DFT results

HCHO(ads) on β-Mo2N(001) (Mo/N-term.) by detailed balance with unit sticking on rev-vdW-DF2 (remark: this method missed its lab check on binding energies) -> log₁₀ of the desorption rate coefficient in s⁻¹ at 200 °C -6.8, log₁₀ of the desorption rate coefficient in s⁻¹ at 300 °C -2.6, log₁₀ of the desorption rate coefficient in s⁻¹ at 400 °C 0.3
HCN on Ir(211) by detailed balance with unit sticking on RPBE//rev-vdW-DF2 (remark: the same calculation in rev-vdW-DF2 missed its lab check on binding energies) -> log₁₀ of the desorption rate coefficient in s⁻¹ at 200 °C 1.8, log₁₀ of the desorption rate coefficient in s⁻¹ at 300 °C 4.3, log₁₀ of the desorption rate coefficient in s⁻¹ at 400 °C 6.0
SiF4 on Mo(110) by detailed balance with unit sticking on r²SCAN+rVV10//rev-vdW-DF2 (remark: the same calculation in rev-vdW-DF2 missed its lab check on binding energies) -> log₁₀ of the desorption rate coefficient in s⁻¹ at 200 °C 11.8, log₁₀ of the desorption rate coefficient in s⁻¹ at 300 °C 12.2, log₁₀ of the desorption rate coefficient in s⁻¹ at 400 °C 12.5
Al(N(CH3)2)2(Me-amd) adsorbed on Al-terminated θ-CuAl2(001), Me-amd: N,N'-dimethylacetamidinate by detailed balance with unit sticking on optB88-vdW//rev-vdW-DF2 (remark: the same calculation in rev-vdW-DF2 missed its lab check on binding energies) -> log₁₀ of the desorption rate coefficient in s⁻¹ at 200 °C -3.9, log₁₀ of the desorption rate coefficient in s⁻¹ at 300 °C 1.0, log₁₀ of the desorption rate coefficient in s⁻¹ at 400 °C 4.4
HF adsorbed on the Si-terminated (112) surface of tetragonal WSi2 by detailed balance with unit sticking on r²SCAN+rVV10//rev-vdW-DF2 (remark: the same calculation in rev-vdW-DF2 missed its lab check on binding energies) -> log₁₀ of the desorption rate coefficient in s⁻¹ at 200 °C 11.0, log₁₀ of the desorption rate coefficient in s⁻¹ at 300 °C 11.4, log₁₀ of the desorption rate coefficient in s⁻¹ at 400 °C 11.7
CH3OH on Ru(10-11) by detailed balance with unit sticking on r²SCAN+rVV10//rev-vdW-DF2 (remark: the same calculation in rev-vdW-DF2 missed its lab check on binding energies) -> log₁₀ of the desorption rate coefficient in s⁻¹ at 200 °C 6.3, log₁₀ of the desorption rate coefficient in s⁻¹ at 300 °C 7.9, log₁₀ of the desorption rate coefficient in s⁻¹ at 400 °C 9.0
Ti(C6H6)2* on Si-terminated TiSi(210) (cell axes b < c < a) by detailed balance with unit sticking on rev-vdW-DF2 (remark: this method missed its lab check on binding energies) -> log₁₀ of the desorption rate coefficient in s⁻¹ at 200 °C 6.4, log₁₀ of the desorption rate coefficient in s⁻¹ at 300 °C 8.1, log₁₀ of the desorption rate coefficient in s⁻¹ at 400 °C 9.3
MoOI3 adsorbed on the Si-terminated (112) surface of tetragonal MoSi2 by detailed balance with unit sticking on RPBE//rev-vdW-DF2 (remark: the same calculation in rev-vdW-DF2 missed its lab check on binding energies; some starts fell apart, so it may be short-lived) -> log₁₀ of the desorption rate coefficient in s⁻¹ at 200 °C -3.1, log₁₀ of the desorption rate coefficient in s⁻¹ at 300 °C 0.8, log₁₀ of the desorption rate coefficient in s⁻¹ at 400 °C 3.5
Al(CH3)2Cl on the mixed aluminum/rhodium-terminated RhAl (110) surface by detailed balance with unit sticking on r²SCAN+rVV10//rev-vdW-DF2 (remark: the same calculation in rev-vdW-DF2 missed its lab check on binding energies) -> log₁₀ of the desorption rate coefficient in s⁻¹ at 200 °C -0.9, log₁₀ of the desorption rate coefficient in s⁻¹ at 300 °C 2.4, log₁₀ of the desorption rate coefficient in s⁻¹ at 400 °C 4.6
Al(N(CH3)2)2I adsorbed on Al-terminated Al3Ta(110) by detailed balance with unit sticking on r²SCAN+rVV10//rev-vdW-DF2 (remark: the same calculation in rev-vdW-DF2 missed its lab check on binding energies) -> log₁₀ of the desorption rate coefficient in s⁻¹ at 200 °C -15.3, log₁₀ of the desorption rate coefficient in s⁻¹ at 300 °C -9.1, log₁₀ of the desorption rate coefficient in s⁻¹ at 400 °C -4.8
Al(C2H5)2Br adsorbed on Al/Sc-terminated Al3Sc(111) by detailed balance with unit sticking on rev-vdW-DF2 (remark: this method missed its lab check on binding energies; some starts fell apart, so it may be short-lived) -> log₁₀ of the desorption rate coefficient in s⁻¹ at 200 °C -0.6, log₁₀ of the desorption rate coefficient in s⁻¹ at 300 °C 2.5, log₁₀ of the desorption rate coefficient in s⁻¹ at 400 °C 4.6
cyclo[C(CCH2)CHCHCHCH](ads) on IrAl(110), Al/Ir-terminated by detailed balance with unit sticking on r²SCAN+rVV10//rev-vdW-DF2 (remark: the same calculation in rev-vdW-DF2 missed its lab check on binding energies) -> log₁₀ of the desorption rate coefficient in s⁻¹ at 200 °C -17.2, log₁₀ of the desorption rate coefficient in s⁻¹ at 300 °C -10.7, log₁₀ of the desorption rate coefficient in s⁻¹ at 400 °C -6.2
BH2N(C(CH3)(NCH3))(CH3) on Ni(111) by detailed balance with unit sticking on optB88-vdW//rev-vdW-DF2 (remark: the same calculation in rev-vdW-DF2 missed its lab check on binding energies) -> log₁₀ of the desorption rate coefficient in s⁻¹ at 200 °C -4.4, log₁₀ of the desorption rate coefficient in s⁻¹ at 300 °C -0.1, log₁₀ of the desorption rate coefficient in s⁻¹ at 400 °C 2.8
CH3CH(CH3)CH3 adsorbate on γ-phase TiAl(110) with Al termination by detailed balance with unit sticking on optB88-vdW//rev-vdW-DF2 (remark: the same calculation in rev-vdW-DF2 missed its lab check on binding energies) -> log₁₀ of the desorption rate coefficient in s⁻¹ at 200 °C 11.2, log₁₀ of the desorption rate coefficient in s⁻¹ at 300 °C 11.8, log₁₀ of the desorption rate coefficient in s⁻¹ at 400 °C 12.1
CH4 adsorbed on RhSi(011) (MnP type, b < a < c setting) with Si termination by detailed balance with unit sticking on rev-vdW-DF2 (remark: this method missed its lab check on binding energies) -> log₁₀ of the desorption rate coefficient in s⁻¹ at 200 °C 11.3, log₁₀ of the desorption rate coefficient in s⁻¹ at 300 °C 11.4, log₁₀ of the desorption rate coefficient in s⁻¹ at 400 °C 11.4
CH3CH(CH3)NCH2 on the mixed aluminum/cobalt-terminated CoAl (110) surface by detailed balance with unit sticking on rev-vdW-DF2 (remark: this method missed its lab check on binding energies) -> log₁₀ of the desorption rate coefficient in s⁻¹ at 200 °C -3.8, log₁₀ of the desorption rate coefficient in s⁻¹ at 300 °C 0.1, log₁₀ of the desorption rate coefficient in s⁻¹ at 400 °C 2.8
HF adsorbed on Rh(111) by detailed balance with unit sticking on r²SCAN+rVV10//rev-vdW-DF2 (remark: the same calculation in rev-vdW-DF2 missed its lab check on binding energies; the slab's lower magnetic state isn't used) -> log₁₀ of the desorption rate coefficient in s⁻¹ at 200 °C 11.0, log₁₀ of the desorption rate coefficient in s⁻¹ at 300 °C 11.3, log₁₀ of the desorption rate coefficient in s⁻¹ at 400 °C 11.5
H2O on the mixed nickel/silicon-terminated NiSi (111) surface by detailed balance with unit sticking on rev-vdW-DF2 (remark: this method missed its lab check on binding energies) -> log₁₀ of the desorption rate coefficient in s⁻¹ at 200 °C 9.8, log₁₀ of the desorption rate coefficient in s⁻¹ at 300 °C 10.8, log₁₀ of the desorption rate coefficient in s⁻¹ at 400 °C 11.4
AlF adsorbed on W(110) by detailed balance with unit sticking on RPBE//rev-vdW-DF2 (remark: the same calculation in rev-vdW-DF2 missed its lab check on binding energies) -> log₁₀ of the desorption rate coefficient in s⁻¹ at 200 °C -9.3, log₁₀ of the desorption rate coefficient in s⁻¹ at 300 °C -5.0, log₁₀ of the desorption rate coefficient in s⁻¹ at 400 °C -2.0
(CH3)3CNH2 on the mixed nitrogen/titanium-terminated TiN (100) surface by detailed balance with unit sticking on r²SCAN+rVV10//rev-vdW-DF2 (remark: the same calculation in rev-vdW-DF2 missed its lab check on binding energies) -> log₁₀ of the desorption rate coefficient in s⁻¹ at 200 °C 5.1, log₁₀ of the desorption rate coefficient in s⁻¹ at 300 °C 7.2, log₁₀ of the desorption rate coefficient in s⁻¹ at 400 °C 8.6
SiCl3N(CH3)2 adsorbed on Si-terminated CoSi2(111) by detailed balance with unit sticking on rev-vdW-DF2 (remark: this method missed its lab check on binding energies) -> log₁₀ of the desorption rate coefficient in s⁻¹ at 200 °C 11.5, log₁₀ of the desorption rate coefficient in s⁻¹ at 300 °C 12.5, log₁₀ of the desorption rate coefficient in s⁻¹ at 400 °C 13.2
CH3NC(CH3)NCO on Cu(111) by detailed balance with unit sticking on optB88-vdW//rev-vdW-DF2 (remark: the same calculation in rev-vdW-DF2 missed its lab check on binding energies) -> log₁₀ of the desorption rate coefficient in s⁻¹ at 200 °C 5.4, log₁₀ of the desorption rate coefficient in s⁻¹ at 300 °C 7.7, log₁₀ of the desorption rate coefficient in s⁻¹ at 400 °C 9.2
Al(N(CH3)2)F2 adsorbed on Al/Ni-terminated NiAl(110) by detailed balance with unit sticking on r²SCAN+rVV10//rev-vdW-DF2 (remark: the same calculation in rev-vdW-DF2 missed its lab check on binding energies) -> log₁₀ of the desorption rate coefficient in s⁻¹ at 200 °C -8.5, log₁₀ of the desorption rate coefficient in s⁻¹ at 300 °C -3.8, log₁₀ of the desorption rate coefficient in s⁻¹ at 400 °C -0.6
cyclo[CH(SiI3)CHCHCHCH] adsorbed on Ru/Si-terminated CsCl-type RuSi(110) by detailed balance with unit sticking on optB88-vdW//rev-vdW-DF2 (remark: the same calculation in rev-vdW-DF2 missed its lab check on binding energies) -> log₁₀ of the desorption rate coefficient in s⁻¹ at 200 °C 4.1, log₁₀ of the desorption rate coefficient in s⁻¹ at 300 °C 6.8, log₁₀ of the desorption rate coefficient in s⁻¹ at 400 °C 8.7